V6Fe7 [R-3m] | r2SCAN (remark: metallic, and in good metals electrons carry most of the heat) | bulk modulus divided by modulus of rigidity: 1.75 | longitudinal elastic wave velocity (v_l): 6.16 km s⁻¹ | transverse elastic wave velocity v_t: 3.51 km s⁻¹ | Debye sound velocity v_D: 3.90 km s⁻¹ | Debye temp.: 503 K | κ_ph,min: 1.4 W/(m K)
tetragonal YZrFe4Si4 [P4/mmm, No. 123] | r2SCAN (remark: metallic, and in good metals electrons carry most of the heat) | bulk modulus divided by modulus of rigidity: 1.92 | longitudinal elastic wave velocity (v_l): 6.46 km s⁻¹ | transverse elastic wave velocity v_t: 3.58 km s⁻¹ | Debye sound velocity v_D: 3.99 km s⁻¹ | Debye temp.: 483 K | κ_ph,min: 1.3 W/(m K)
triclinic C16H6F10N2 [P-1, No. 2] | r2SCAN+rVV10 | bulk modulus divided by modulus of rigidity: 2.39 | longitudinal elastic wave velocity (v_l): 3.40 km s⁻¹ | transverse elastic wave velocity v_t: 1.76 km s⁻¹ | Debye sound velocity v_D: 1.97 km s⁻¹ | Debye temp.: 269 K | κ_ph,min: 0.81 W/(m K)
tetragonal Sc5Au4Ga [P4/mmm, No. 123] | r2SCAN (remark: metallic, and in good metals electrons carry most of the heat) | bulk modulus divided by modulus of rigidity: 2.75 | longitudinal elastic wave velocity (v_l): 4.16 km s⁻¹ | transverse elastic wave velocity v_t: 2.06 km s⁻¹ | Debye sound velocity v_D: 2.31 km s⁻¹ | Debye temp.: 257 K | κ_ph,min: 0.64 W/(m K)
tetragonal Y4HfN5 [I4, No. 79] | r2SCAN (remark: metallic, and in good metals electrons carry most of the heat) | bulk modulus divided by modulus of rigidity: 1.31 | longitudinal elastic wave velocity (v_l): 7.11 km s⁻¹ | transverse elastic wave velocity v_t: 4.37 km s⁻¹ | Debye sound velocity v_D: 4.83 km s⁻¹ | Debye temp.: 598 K | κ_ph,min: 1.5 W/(m K)
rhombohedral AuSnSe2 [R-3m, No. 166] | r2SCAN (remark: metallic, and in good metals electrons carry most of the heat) | bulk modulus divided by modulus of rigidity: 3.24 | longitudinal elastic wave velocity (v_l): 3.55 km s⁻¹ | transverse elastic wave velocity v_t: 1.66 km s⁻¹ | Debye sound velocity v_D: 1.87 km s⁻¹ | Debye temp.: 196 K | κ_ph,min: 0.48 W/(m K)
tetragonal Zr2PdPtCu2Al2 [P-4m2, No. 115] | r2SCAN (remark: metallic, and in good metals electrons carry most of the heat) | bulk modulus divided by modulus of rigidity: 4.85 | longitudinal elastic wave velocity (v_l): 4.82 km s⁻¹ | transverse elastic wave velocity v_t: 1.94 km s⁻¹ | Debye sound velocity v_D: 2.20 km s⁻¹ | Debye temp.: 260 K | κ_ph,min: 0.77 W/(m K)
tetragonal Zn2SnGeAs4 [I-4, No. 82] | r2SCAN | bulk modulus divided by modulus of rigidity: 1.68 | longitudinal elastic wave velocity (v_l): 4.67 km s⁻¹ | transverse elastic wave velocity v_t: 2.69 km s⁻¹ | Debye sound velocity v_D: 2.99 km s⁻¹ | Debye temp.: 309 K | κ_ph,min: 0.67 W/(m K)
WPt3 [Pmmn] | r2SCAN (remark: metallic, and in good metals electrons carry most of the heat) | bulk modulus divided by modulus of rigidity: 2.73 | longitudinal elastic wave velocity (v_l): 4.66 km s⁻¹ | transverse elastic wave velocity v_t: 2.31 km s⁻¹ | Debye sound velocity v_D: 2.59 km s⁻¹ | Debye temp.: 312 K | κ_ph,min: 0.84 W/(m K)
orthorhombic SrSi6N8 [Imm2, No. 44] | r2SCAN | bulk modulus divided by modulus of rigidity: 1.48 | longitudinal elastic wave velocity (v_l): 9.41 km s⁻¹ | transverse elastic wave velocity v_t: 5.61 km s⁻¹ | Debye sound velocity v_D: 6.21 km s⁻¹ | Debye temp.: 814 K | κ_ph,min: 2.2 W/(m K)
triclinic K4CoMo4O15 [P-1, No. 2] | r2SCAN+U | bulk modulus divided by modulus of rigidity: 2.11 | longitudinal elastic wave velocity (v_l): 4.32 km s⁻¹ | transverse elastic wave velocity v_t: 2.33 km s⁻¹ | Debye sound velocity v_D: 2.60 km s⁻¹ | Debye temp.: 309 K | κ_ph,min: 0.80 W/(m K)
MnSb4S7 [C2/m] | r2SCAN+rVV10 | bulk modulus divided by modulus of rigidity: 1.67 | longitudinal elastic wave velocity (v_l): 3.67 km s⁻¹ | transverse elastic wave velocity v_t: 2.12 km s⁻¹ | Debye sound velocity v_D: 2.35 km s⁻¹ | Debye temp.: 244 K | κ_ph,min: 0.53 W/(m K)
monoclinic Pd2AgAu8 [C2/m, No. 12] | r2SCAN (remark: metallic, and in good metals electrons carry most of the heat) | bulk modulus divided by modulus of rigidity: 5.14 | longitudinal elastic wave velocity (v_l): 3.39 km s⁻¹ | transverse elastic wave velocity v_t: 1.33 km s⁻¹ | Debye sound velocity v_D: 1.51 km s⁻¹ | Debye temp.: 175 K | κ_ph,min: 0.51 W/(m K)
monoclinic YAgW2O8 [C2/m, No. 12] | r2SCAN | bulk modulus divided by modulus of rigidity: 2.74 | longitudinal elastic wave velocity (v_l): 4.75 km s⁻¹ | transverse elastic wave velocity v_t: 2.35 km s⁻¹ | Debye sound velocity v_D: 2.64 km s⁻¹ | Debye temp.: 337 K | κ_ph,min: 0.97 W/(m K)
La4MgAg [P4/mmm] | r2SCAN (remark: metallic, and in good metals electrons carry most of the heat) | bulk modulus divided by modulus of rigidity: 1.70 | longitudinal elastic wave velocity (v_l): 3.14 km s⁻¹ | transverse elastic wave velocity v_t: 1.80 km s⁻¹ | Debye sound velocity v_D: 2.00 km s⁻¹ | Debye temp.: 186 K | κ_ph,min: 0.37 W/(m K)
tetragonal La2HfPt4Si3 [P-4m2, No. 115] | r2SCAN (remark: metallic, and in good metals electrons carry most of the heat) | bulk modulus divided by modulus of rigidity: 3.44 | longitudinal elastic wave velocity (v_l): 4.21 km s⁻¹ | transverse elastic wave velocity v_t: 1.93 km s⁻¹ | Debye sound velocity v_D: 2.17 km s⁻¹ | Debye temp.: 241 K | κ_ph,min: 0.62 W/(m K)
Ru5RhGa6 [Immm] | r2SCAN (remark: metallic, and in good metals electrons carry most of the heat) | bulk modulus divided by modulus of rigidity: 2.22 | longitudinal elastic wave velocity (v_l): 5.83 km s⁻¹ | transverse elastic wave velocity v_t: 3.09 km s⁻¹ | Debye sound velocity v_D: 3.45 km s⁻¹ | Debye temp.: 432 K | κ_ph,min: 1.2 W/(m K)
monoclinic ScNiZn11 [C2/m, No. 12] | r2SCAN (remark: metallic, and in good metals electrons carry most of the heat) | bulk modulus divided by modulus of rigidity: 2.06 | longitudinal elastic wave velocity (v_l): 4.82 km s⁻¹ | transverse elastic wave velocity v_t: 2.62 km s⁻¹ | Debye sound velocity v_D: 2.92 km s⁻¹ | Debye temp.: 358 K | κ_ph,min: 0.95 W/(m K)
rhombohedral Ca4Pt3Ag [R-3m, No. 166] | r2SCAN (remark: metallic, and in good metals electrons carry most of the heat) | bulk modulus divided by modulus of rigidity: 2.30 | longitudinal elastic wave velocity (v_l): 3.63 km s⁻¹ | transverse elastic wave velocity v_t: 1.91 km s⁻¹ | Debye sound velocity v_D: 2.13 km s⁻¹ | Debye temp.: 228 K | κ_ph,min: 0.53 W/(m K)
triclinic C24H22Cu2I2N4 [P-1, No. 2] | r2SCAN+rVV10 | bulk modulus divided by modulus of rigidity: 1.78 | longitudinal elastic wave velocity (v_l): 3.35 km s⁻¹ | transverse elastic wave velocity v_t: 1.90 km s⁻¹ | Debye sound velocity v_D: 2.11 km s⁻¹ | Debye temp.: 289 K | κ_ph,min: 0.84 W/(m K)
La2B3C2 [P2/m] | r2SCAN (remark: metallic, and in good metals electrons carry most of the heat) | bulk modulus divided by modulus of rigidity: 2.24 | longitudinal elastic wave velocity (v_l): 5.12 km s⁻¹ | transverse elastic wave velocity v_t: 2.71 km s⁻¹ | Debye sound velocity v_D: 3.03 km s⁻¹ | Debye temp.: 366 K | κ_ph,min: 0.97 W/(m K)
orthorhombic TiNi2Pd3 [Cmmm, No. 65] | r2SCAN (remark: metallic, and in good metals electrons carry most of the heat) | bulk modulus divided by modulus of rigidity: 2.37 | longitudinal elastic wave velocity (v_l): 5.44 km s⁻¹ | transverse elastic wave velocity v_t: 2.83 km s⁻¹ | Debye sound velocity v_D: 3.16 km s⁻¹ | Debye temp.: 396 K | κ_ph,min: 1.1 W/(m K)
rhombohedral GdCuO2 [R-3m, No. 166] | r2SCAN | bulk modulus divided by modulus of rigidity: 3.77 | longitudinal elastic wave velocity (v_l): 5.04 km s⁻¹ | transverse elastic wave velocity v_t: 2.23 km s⁻¹ | Debye sound velocity v_D: 2.52 km s⁻¹ | Debye temp.: 297 K | κ_ph,min: 0.83 W/(m K)
monoclinic Sr3Ga2 [C2/c, No. 15] | r2SCAN (remark: metallic, and in good metals electrons carry most of the heat) | bulk modulus divided by modulus of rigidity: 2.12 | longitudinal elastic wave velocity (v_l): 3.30 km s⁻¹ | transverse elastic wave velocity v_t: 1.77 km s⁻¹ | Debye sound velocity v_D: 1.98 km s⁻¹ | Debye temp.: 185 K | κ_ph,min: 0.37 W/(m K)